formula & theory & remark & energy of the substitutional Al above the most stable state of Al there [eV] & energy of the pair of substitutional Al and a vacancy on Cu sites above the most stable state of Al there [eV] & energy of the Al interstitial or interstitialcy above the most stable state of Al there [eV] \\
\hline
Al diffusion along the Σ11 (113)[1-10] symmetric tilt grain boundary in fcc Cu & RPBE & the same calculation in r2SCAN missed its lab check & 0.00 & 0.83 & 1.78 \\